Calculations on Ba2MgCd3Ge4 (C222, no. 21) with r²SCAN yield a wavenumber of the lowest-lying optical phonon at the Brillouin zone centre (negative if imaginary) of 40.57 1/cm.

With MACE-MPA-0 (machine-learned potential), we obtain for Sr2Ru4Ge2AsP (Amm2, no. 38) (-2% biaxial strain in the (100) plane) a wavenumber of the lowest-lying optical phonon at the Brillouin zone centre (negative if imaginary) of 89.08 1/cm.

With r²SCAN, we obtain for ilmenite-type zinc metagermanate (-1.5% biaxial strain in the (11-20) plane) a wavenumber of the lowest-lying optical phonon at the Brillouin zone centre (negative if imaginary) of 140.3 1/cm, an average electronic part of the relative permittivity of 3.986 and a direction-averaged n(0) of 1.997.

With HSE, we obtain for ReNi5 (Cmmm, no. 65) a wavenumber of the lowest-lying optical phonon at the Brillouin zone centre (negative if imaginary) of 140.0 1/cm.

Calculations on InAl3AsSb3 (Cm) (at 1 GPa) with GGA-PBEsol yield a wavenumber of the lowest-lying optical phonon at the Brillouin zone centre (negative if imaginary) of 33.74 1/cm.

With r²SCAN, we obtain for BaSrCdBr6 (Imm2, no. 44) a wavenumber of the lowest-lying optical phonon at the Brillouin zone centre (negative if imaginary) of -58.87 1/cm, an average electronic part of the relative permittivity of 3.534 and a direction-averaged n(0) of 1.880.

With GGA-PBEsol, we obtain for Ga4NP2As (P-4m2) a wavenumber of the lowest-lying optical phonon at the Brillouin zone centre (negative if imaginary) of 68.26 1/cm, a κ_l,avg (300 K) of 17.74 W m⁻¹ K⁻¹, a basal-plane (⊥ c) lattice thermal conductivity at T = 300 K of 19.30 W m⁻¹ K⁻¹ and an average lattice thermal conductivity of the isotopically pure crystal at 300 K of 18.05 W m⁻¹ K⁻¹.

Calculations on lanthanum cobalt oxide (Imma, no. 74) with PET-OMat-S (machine-learned potential) yield a wavenumber of the lowest-lying optical phonon at the Brillouin zone centre (negative if imaginary) of 71.90 1/cm.

With GGA-PBEsol, we obtain for LiBeP (P4/nmm, no. 129) (+0.75% uniaxial strain along [001]) a wavenumber of the lowest-lying optical phonon at the Brillouin zone centre (negative if imaginary) of 196.0 1/cm, a κ_l,avg (300 K) of 9.588 W m⁻¹ K⁻¹, a basal-plane (⊥ c) lattice thermal conductivity at T = 300 K of 11.85 W m⁻¹ K⁻¹ and an average lattice thermal conductivity of the isotopically pure crystal at 300 K of 9.691 W m⁻¹ K⁻¹.

Calculations on Ba2TiOS3 (Immm, no. 71) with MACE-MPA-0 (machine-learned potential) yield a wavenumber of the lowest-lying optical phonon at the Brillouin zone centre (negative if imaginary) of -387.2 1/cm.

Calculations on Sr2Ag2Al (Immm, no. 71) with MACE-MPA-0 (machine-learned potential) yield a wavenumber of the lowest-lying optical phonon at the Brillouin zone centre (negative if imaginary) of 71.92 1/cm.

With PET-OMat-S (machine-learned potential), we obtain for MnBeZn2O4 (I-42m, no. 121) (-2.4% uniaxial strain along [110], other dimensions held) a wavenumber of the lowest-lying optical phonon at the Brillouin zone centre (negative if imaginary) of 141.2 1/cm.

Calculations on NaSbSe2 (R-3m, no. 166) (-1.5% biaxial strain in the (11-20) plane) with GGA-PBEsol yield a wavenumber of the lowest-lying optical phonon at the Brillouin zone centre (negative if imaginary) of 74.14 1/cm.

With GGA-PBEsol, we obtain for Nb3Mo3AgAl (R3, no. 146) a wavenumber of the lowest-lying optical phonon at the Brillouin zone centre (negative if imaginary) of 106.4 1/cm.

Calculations on B19 TiPd (Pmma, no. 51) (-1.2% biaxial strain in the (100) plane) with DFT-LDA yield a wavenumber of the lowest-lying optical phonon at the Brillouin zone centre (negative if imaginary) of 77.33 1/cm.

With r²SCAN, we obtain for InSiP (R3m) a wavenumber of the lowest-lying optical phonon at the Brillouin zone centre (negative if imaginary) of 50.71 1/cm, a κ_l,avg (300 K) of 38.30 W m⁻¹ K⁻¹, a basal-plane (⊥ c) lattice thermal conductivity at T = 300 K of 42.20 W m⁻¹ K⁻¹, a phonon thermal conductivity along the c-axis at 300 K of 30.50 W m⁻¹ K⁻¹ and an average lattice thermal conductivity of the isotopically pure crystal at 300 K of 38.85 W m⁻¹ K⁻¹.

With DFT-LDA, we obtain for ordered CdS0.6Se0.4 (I-4m2, no. 119) (+2% uniaxial strain along [001]) a wavenumber of the lowest-lying optical phonon at the Brillouin zone centre (negative if imaginary) of 28.98 1/cm.

Calculations on HgGa2SeTe3 (P1) with HSE yield a wavenumber of the lowest-lying optical phonon at the Brillouin zone centre (negative if imaginary) of 41.65 1/cm.

Calculations on calcium nickel nitride (P42/mmc, no. 131) with DFT-LDA yield a wavenumber of the lowest-lying optical phonon at the Brillouin zone centre (negative if imaginary) of 124.4 1/cm.

Calculations on InGaS2Se (Cm, no. 8) (+2.25% biaxial strain in the (001) plane, other dimensions held) with r²SCAN yield a wavenumber of the lowest-lying optical phonon at the Brillouin zone centre (negative if imaginary) of 39.15 1/cm.

With r²SCAN, we obtain for Ti3Au (P4/mmm, no. 123) (+2% biaxial strain in the (001) plane, other dimensions held) a wavenumber of the lowest-lying optical phonon at the Brillouin zone centre (negative if imaginary) of 94.22 1/cm.

Calculations on selenium (Cmcm, no. 63) with HSE06+D3 yield a wavenumber of the lowest-lying optical phonon at the Brillouin zone centre (negative if imaginary) of -69.38 1/cm.

With HSE, we obtain for L12 Au3Cu (-1% biaxial strain in the (110) plane) a wavenumber of the lowest-lying optical phonon at the Brillouin zone centre (negative if imaginary) of 82.55 1/cm.

Calculations on Nb3Mn (Cmmm) with r²SCAN yield a wavenumber of the lowest-lying optical phonon at the Brillouin zone centre (negative if imaginary) of 113.7 1/cm.